- Nb2CSe2, P substituting for C in a sheet, 1 in 9: r2SCAN electronic DOS in a window of about ±0.4 eV centered on the Fermi energy 0.216 states/eV per atom
- NiSi (Pmmn, orthorhombic), carbon-on-silicon substitution (C_Si), substitution level 1/16: r2SCAN electronic DOS in a window of about ±0.4 eV centered on the Fermi energy 0.266 states/eV per atom
- AgIn2 (Fm-3m, cubic), neutral missing indium atom (v_In), supercell of 24 atoms: r2SCAN electronic DOS in a window of about ±0.4 eV centered on the Fermi energy 0.354 states/eV per atom
- CrMnFeGa (F-43m), W substituting for Mn, 1 in 8: r2SCAN electronic DOS in a window of about ±0.4 eV centered on the Fermi energy 0.773 states/eV per atom
- Ir5Rh3 (Cmmm, orthorhombic), platinum-on-rhodium substitution (Pt_Rh) (next to 10 Ir and 2 Rh), substitution level 1/12: rev-vdW-DF2 electronic DOS in a window of about ±0.4 eV centered on the Fermi energy 1.095 states/eV per atom
- Co2Ni3V4 (Fmm2, orthorhombic): PBEsol electronic DOS in a window of about ±0.4 eV centered on the Fermi energy 1.247 states/eV per atom, formation energy referenced to the I4/mmm phases of V4Co5 and V4Ni5 21.85 meV atom⁻¹
- Pt7Sn (Fm-3m, cubic): HSE06 electronic DOS in a window of about ±0.4 eV centered on the Fermi energy 0.753 states/eV per atom
- InPPt4 (P4/mmm, tetragonal), neutral platinum-on-indium antisite (Pt_In), supercell of 24 atoms: LAK electronic DOS in a window of about ±0.4 eV centered on the Fermi energy 0.397 states/eV per atom
- Ca2Pt4Si3Zn (P-4m2, tetragonal), silver-on-platinum substitution (Ag_Pt) (site 2 of 3), substitution level 1/16: r2SCAN+SOC electronic DOS in a window of about ±0.4 eV centered on the Fermi energy 0.463 states/eV per atom
- BiCa5Si2 (Fmmm, orthorhombic), neutral bismuth-on-calcium antisite (Bi_Ca) (9-fold site), supercell of 32 atoms: HSE06 electronic DOS in a window of about ±0.4 eV centered on the Fermi energy 0.237 states/eV per atom
- ordered PtSe1.6Te0.4 (P-3m1, trigonal), bromine-on-selenium substitution (Br_Se) (site 3 of 4), substitution level 1/24: HSE06+D3(BJ) electronic DOS in a window of about ±0.4 eV centered on the Fermi energy 0.225 states/eV per atom
- tetrataenite (FeNi), tin-on-nickel substitution (Sn_Ni), 6.25% Sn doping: r2SCAN electronic DOS in a window of about ±0.4 eV centered on the Fermi energy 0.607 states/eV per atom, spin polarisation in the vicinity of the Fermi level -51.40 %, net μ_spin per cell 54.44 μ_B, largest local magnetic moment (spin contribution) 2.899 μ_B
- NiRhV2 (Cmcm, orthorhombic): PBEsol electronic DOS in a window of about ±0.4 eV centered on the Fermi energy 1.090 states/eV per atom, formation energy referenced to the Cmmm phases of VRh and VNi 11.14 meV atom⁻¹
- In7Sn5 (Pmm2): HISS electronic DOS in a window of about ±0.4 eV centered on the Fermi energy 0.406 states/eV per atom
- As2FeHf2NiZr2 (Pm, monoclinic): PBEsol electronic DOS in a window of about ±0.4 eV centered on the Fermi energy 0.758 states/eV per atom, formation energy referenced to the Pm phases of Zr4FeNiAs2 and Hf4FeNiAs2 0.140 meV atom⁻¹
- CGe5Si6 (Pm, monoclinic), neutral missing germanium atom (v_Ge) (site 5 of 5), supercell of 24 atoms: r2SCAN electronic DOS in a window of about ±0.4 eV centered on the Fermi energy 0.169 states/eV per atom